First-principles data

According to r2SCAN+rVV10, TlSe3Cl in P2/c has a magnetic moment of 0.00 μB/atom.
At the r2SCAN meta-GGA level, NaYBr4 in P2/c shows a magnetic moment of 0.00 μB/atom.